ScInS2Te in Imm2
functional: PBEsol
remark: doubtful: it includes the strain energy of another functional's geometry
ΔHf: -1.0 eV per atom

Sn3HfTi2O9 in P4mm
functional: PBE
ΔHf: -2.3 eV per atom